1. orthorhombic iridium monosilicide: DFT (PBEsol) (remark: not checked against measurements; the lattice has imaginary phonons at 295 K in one or more functionals) G/A (ballistic) across (001) 0.319 ×10¹⁵ S/m², G/A (ballistic) across (100) 0.190 ×10¹⁵ S/m², G/A (ballistic) across (010) 0.687 ×10¹⁵ S/m², G/A (ballistic) across (110) 0.600 ×10¹⁵ S/m², G/A (ballistic) across (101) 0.245 ×10¹⁵ S/m², G/A (ballistic) across (011) 0.638 ×10¹⁵ S/m²
2. amorphous InGaZnO4 (cooled at 270 K/ps), O atom (bonded to 2 In and 2 Ga at 1.85 to 2.48 Å), defect-free, quenched sample 6: r²SCAN with semicore states (remark: such values missed their lab check; a learned potential made the glass) oxygen-17 quadrupolar coupling C_Q -2.04 MHz
3. gas-phase reaction Hf(OiPr)4 + H2S → Hf(OiPr)3(SH) + iPrOH: r²SCAN-D4//PBE0-D3(BJ) (remark: not checked against measurements) enthalpy of reaction at 298 K 33.0 kJ/mol
4. Cu substituting for Al at the Σ3 (112)[1-10] symmetric tilt grain boundary in CsCl-type RhAl, one solute atom per 0.87 nm²: DFT (r2SCAN) (remark: not checked against measurements) lowest segregation energy, referenced to a substitutional site in bulk RhAl (negative values favour segregation) -0.08 eV
5. N_Cl in free-standing monolayer β-ZrNCl: r²SCAN+rVV10 (remark: one charge is never the lowest in HSE06 (negative U); such values missed their lab check) trap level Et − Ev (-/0) 1.75 eV, trap depth Ec − Et (-/0) 0.44 eV, (0/-1) transition level referenced to vacuum -5.20 eV, trap level Et − Ev (2-/-) 1.34 eV, trap depth Ec − Et (2-/-) 0.86 eV, (-1/-2) transition level referenced to vacuum -5.61 eV
6. the reaction Al(CH3CH(CH2)CH3)I2* → AlI2* + CH3CH(CH2)CH3* on Al/Sc-terminated Al3Sc(111): harmonic transition-state theory on optB88-vdW//rev-vdW-DF2 (remark: the same calculation in rev-vdW-DF2 missed its lab check on barriers) log10(kf/s⁻¹) at 200 °C 0.4, log10(kf/s⁻¹) at 300 °C 2.5, log10(kf/s⁻¹) at 400 °C 4.0, base-10 logarithm of the per-site reverse rate constant in s⁻¹ at 300 °C and unit coverages 7.3, log10 of the reactive sticking coefficient at 300 °C 0.0
7. gas-phase dissociative electron attachment e⁻ + SnCl3(OSiMe3) → SnCl2(OSiMe3) + Cl⁻: ωB97M-V//ωB97X-D3(BJ) (remark: not checked against measurements) reaction threshold energy from thermochemistry at 0 K 0.05 eV
8. bixbyite yttria, Ag_Y, Wyckoff 8a site, 6-fold coordinated by O, mean neighbour distance 2.28 Å: DFT (r2SCAN) (remark: this charge state isn't settled) net atomic charge of Ag from Bader analysis, defect charge state 0 1.14 e
9. the gas-phase dissociation CoCl2(NMe3) → CoCl2 + NMe3: B2GP-PLYP-D3(BJ)//ωB97X-D3(BJ) (remark: not checked against measurements) D_0 1.37 eV
10. Cu (111), bare, reaction SiH2(NEt2)2 → C8H21N2Si* + H* (by C-H scission; SiH2(NEt2)2 = bis(diethylamino)silane), in-plane cell area 1.48 nm², pressure of the gas 10 Pa: transition-state theory on rev-vdW-DF2//r²SCAN+rVV10 (remark: this method missed its lab check on sticking probabilities; assumes that the H is carried off; with estimated vibrations) log10 of net reaction events per site per second at 150 °C, disregarding competing reactions 1.7, log10 of net reaction events per site per second at 250 °C, disregarding competing reactions 0.8, log10 of net reaction events per site per second at 350 °C, disregarding competing reactions 0.3, log10 of net reaction events per site per second at 450 °C, disregarding competing reactions -0.1
11. reaction Ru(EtCp)2(g) + 1/2 [Al(N(CH3)2)3]2(g) → RuAl(s) + 47/20 cyclo[C(CHCH3)CHCHCHCH](g) + 11/20 CH3NCH2(g) + 49/20 HCN(g) + 6 H2(g): optB88-vdW//rev-vdW-DF2 (remark: this method missed its lab check, putting depositions too far uphill) electronic contribution to the reaction energy 9.55 eV, Gibbs free energy change at 200 °C for gaseous reactants and products each at 1 bar 0.99 eV, Gibbs free energy change at 300 °C for gaseous reactants and products each at 1 bar -0.46 eV, Gibbs free energy change at 400 °C for gaseous reactants and products each at 1 bar -1.92 eV
12. vacancy-compensated Fe-doped ZrO2 in the antipolar Pbca structure, 6.25% Fe on cation sites, 1.56% V_O on O sites, σ = 0, single SQS configuration, Zr30Fe2O63: HSE06 on r²SCAN+rVV10 geometries (remark: not checked against measurements) HOMO energy relative to the polar Pca2_1 phase, anion-aligned -0.08 eV, E_CBM − E_CBM(polar Pca21 phase), aligned at the anions -0.30 eV
13. substrate-free SnO2 film (tetragonal rutile, P42/mnm) with (100) orientation and 6 layers of cations, 2×1 in-plane cell, uptake of 1 NH3 per face per 30 Å²: LDA on r²SCAN+rVV10 geometries (remark: not checked against measurements; sensitive to the arrangement of H) magnitude of the vacuum-level offset between the two faces 0.00 eV
14. amorphous Ga2O3, O atom (bonded to 3 Ga; 2.53 Å from the defect) at interstitial H (charge +1; as a hydroxyl; nearest metals Ga at 2.3 Å, Ga at 2.3 Å, Ga at 2.8 Å, Ga at 2.8 Å and Ga at 3.2 Å): HSE06 on r²SCAN geometries (remark: such values missed their lab check; a learned potential made the glass) oxygen-17 quadrupolar coupling C_Q 6.86 MHz
15. AlN (wurtzite), Mg content 8.33% and Si content 8.33% of cation sites, (0001)-oriented film at 0% biaxial strain, single Al40Mg4Si4N48 special quasirandom structure: r²SCAN+rVV10 average Born effective charge of Al perpendicular to the c axis 2.54 e, Z*33(Al), mean, with axis 3 along c 2.69 e, average Born effective charge of Mg perpendicular to the c axis 1.81 e, Z*33(Mg), mean, with axis 3 along c 1.95 e, average Born effective charge of Si perpendicular to the c axis 3.09 e, Z*33(Si), mean, with axis 3 along c 3.22 e
16. gas-phase reaction Hf(CH3)2Cp2 → Hf(cyclo[CCHCHCHCH])(CH3)Cp + CH4: r²SCAN-D4//PBE0-D3(BJ) (remark: the same calculation in ωB97M-V missed its lab check on main-group barriers) ΔH‡_298 (single step) 228.0 kJ/mol